Task: estimate the DFT-r2SCAN result for Al(Sc)^{0} (site 2 of 2) in YSc3Al2N6 (C2/m, #12) (supercell size: 36 atoms, reference: pure elements).
Answer: defect formation energy 2.2 eV

Task: estimate the DFT-r2SCAN result for LaY3PtCu3 (Pmm2, #25).
Answer: S-wave velocity of the polycrystalline material 1.670 km s⁻¹ and Debye temperature from elastic wave velocities 198.3 K

Task: estimate the optB88-vdW result for Nb2Cr3Mo (R-3m, #166).
Answer: average DOS within approximately ±0.4 eV of the Fermi level 1.190 states/eV per atom

Q: What does mBEEF give for Zr(Pd)^{0} in Zr2Nb2Pd (I4/mmm, #139) (cell size N_atoms = 25)?
A: The average DOS within approximately ±0.4 eV of the Fermi level is 1.052 states/eV per atom.

Q: What does DFT-r2SCAN give for V(Ni)^{0} (3-fold site) in Ti4NbNi3Ge4 (Pm, #6) (cell size N_atoms = 24)?
A: The average DOS within approximately ±0.4 eV of the Fermi level is 0.680 states/eV per atom.

Task: estimate the DFT-HSE06 result for Sr(Ba) in Ba2NbIrO6 (Fm-3m, #225) (1-in-8 replacement).
Answer: calculated widest gap in the density of states around EF 2.963 eV and calculated energy separation between the highest filled and lowest empty states 2.963 eV

Task: estimate the DFT-PBEsol result for V4CrMn (110) (P4/mmm, #123) (film thickness 8.1 Å).
Answer: average DOS within approximately ±0.2 eV of the Fermi level 1.060 states/eV per atom

Task: estimate the r2SCAN+SOC result for VW2Si6 (001) (C222, #21) (film thickness 6.4 Å).
Answer: average DOS within approximately ±0.2 eV of the Fermi level 0.514 states/eV per atom

Task: estimate the PET-OMAD-S (machine-learned potential) result for YZrAs (P4/nmm, #129).
Answer: E_form -1.1 eV/atom

Task: estimate the r2SCAN+rVV10 result for a sheet of ZnMoO4 (C2/c) (1 layer).
Answer: E_form -1.9 eV/atom

Task: estimate the DFT-r2SCAN result for Rb2PdH4 (P4_2/mnm, #136).
Answer: B0 15 GPa

Q: What does DFT-r2SCAN give for AgSb3 (R-3m, #166)?
A: The lattice constant a is 4.208 angstrom and the unit-cell parameter c is 20.59 angstrom.